{"formula": "trigonal RbCrF₃", "sg": "P3₁21", "xc": "r2SCAN+U", "density [g/cm³]": 4.25}
{"formula": "Na2EuPt2", "sg": "P-3m1", "xc": "DFT-PBE", "density [g/cm³]": 7.86, "energy above competing phases [meV/atom]": 218, "cohesive energy [eV/atom]": 3.40, "states at Fermi level [per eV per atom]": 0.96}
{"formula": "tetragonal Pd₂CuZn", "sg": "P4/mmm", "case": "spin-restricted", "xc": "DFT-r2SCAN", "density [g/cm³]": 10.50, "cohesive energy [eV/atom]": 3.80, "states at Fermi level [per eV per atom]": 0.177}
{"formula": "Hf3Pt", "sg": "Pm-3n", "xc": "DFT-r2SCAN", "density [g/cm³]": 15.59, "energy above competing phases [meV/atom]": 75, "cohesive energy [eV/atom]": 6.75, "states at Fermi level [per eV per atom]": 1.16}